Computed values

compound & case & theory & remark & oxygen-17 quadrupolar coupling C_Q [MHz] \\
\hline
low-density amorphous InGaZnO$_{4}$ (5.53 g/cm³) & O atom (bonded to 1 In, 1 Ga and 2 Zn; 2.61 Å from the defect) at an O vacancy holding one H (charge -1; as H on metal; the missing O was bonded to 2 In and 1 Ga; nearest metals In at 1.9 Å, Ga at 1.9 Å, In at 2.1 Å, Zn at 3.9 Å and Zn at 3.9 Å) & HSE06 on r²SCAN geometries & such values missed their lab check; a learned potential made the glass; metals trap two of the electrons, and in HSE06 such forms are almost never as stable as charge +1 & 2.34 \\